Q: What does DFT (PBEsol) give for the (010) surface of SrScAgSeTe2 (Cmcm) (14.1 Å film)?
A: The surface energy is 0.67 J/m2.

Q: What does DFT (PBEsol) give for the (11-20) surface of IrCo3Ni2 (P3m1) (6.4 Å film)?
A: The density of states within about 0.2 eV of the Fermi level is 1.425 states/eV per atom, the spin polarisation near the Fermi level is -50.93 % and the largest spin moment on one atom is 1.937 μB.

Q: What does DFT (PBEsol) give for As₂O₆Sr(101̄1) surface (P6₃/mcm) (5.9 Å film)?
A: The electron affinity is 4.04 eV.

Q: What does MACE-MPA-0 (machine-learned potential) give for the (100) surface of Ni3GeSe4 (I-42m) (5.4 Å film)?
A: The surface energy is 0.47 J/m2.

Q: What does PET-OMat-S (machine-learned potential) give for Pt₄Si₄Ti₃ (Immm)?
A: The volume is 15.4 Å³/atom.

Task: estimate the r2SCAN+SOC result for a neutral In vacancy (next to 3 N and 1 P) in In4Al2N3P3 (Cm) (36-atom cell, from the pure elements) (remark: doubtful: it includes the strain energy of another functional's geometry).
Answer: formation energy 3.12 eV

Q: What does MVS give for Ni₄P₂Y(001) surface (P4₂/mnm) (7.1 Å film)?
A: The work function is 4.22 eV.

Task: estimate the HSE06 hybrid DFT result for a (112̄0)-oriented slab of LaSi₃Ta (about 9 Å thick (on the ordered crystal's own axes), with Ga for the outermost Si).
Answer: density of states within about 0.2 eV of the Fermi level 0.476 states/eV per atom

Task: estimate the r2SCAN meta-GGA result for GeLaRh (C2/m).
Answer: lattice constant a 11.52 Å, lattice constant b 4.431 Å, lattice constant c 5.366 Å, density 7.803 g/cm³, mean distance to the nearest neighbour 2.570 Å and β of the conventional cell 102.2 °

Task: estimate the DFT-LDA result for Ge₂Ni₂PdPtSi₂ (Pm).
Answer: density of states within about 0.4 eV of the Fermi level 0.327 states/eV per atom

Task: estimate the DFT (PBEsol) result for the neutral point defect Biᵢ in BiLa₅Rh₂ (Fmmm) (32-atom cell, from the pure elements).
Answer: formation energy -0.36 eV

Q: What does DFT (PBEsol) give for the point defect In_Au in AuNi₂Se₃ (P3̄m1) (1 in 6)?
A: The substitution energy is -1.22 eV.

Task: estimate the r2SCAN+rVV10 result for As₂FeNb₆ (P6̄2m).
Answer: formation energy -0.40 eV/atom

Q: What does r2SCAN meta-GGA give for the point defect Mg_Li in As₂BaLi₂ (I4/mmm) (1 in 18) (remark: doubtful)?
A: The net spin moment of the cell is 1 μB.

Task: estimate the PBEsol+D3 result for the neutral point defect V_P (next to 1 Al and 3 Ga) in Al₂GaP₃ (P3m1) (24-atom cell) (remark: doubtful: the moment doesn't fit the electron count, so bands are partly filled on this k-mesh).
Answer: net spin moment of the cell 0.555 μB and largest spin moment on one atom 0.100 μB

Q: What does HSE06 hybrid DFT give for the point defect Al_Ge in Ca₃Ga₃Ge₂Pd (P31m) (1 in 6)?
A: The substitution energy is 1.06 eV.